With r2SCAN+D4, we obtain for CuScCl4 (I41/a) a theoretical band gap of 1.26 eV.
With r2SCAN+rVV10, we obtain for LiTi2N3 (Cmcm) a density of 3.63 g/cm³ and a cohesive energy of 5.92 eV/atom.